Calculated properties

When tetragonal Al1 Ir1 Ru1 Ti1 [P4mm] (+2% uniaxial strain along [110]) is calculated with PET-OMat-S (machine-learned potential) (remark: without LO-TO splitting), the top optical phonon is 395 cm⁻¹.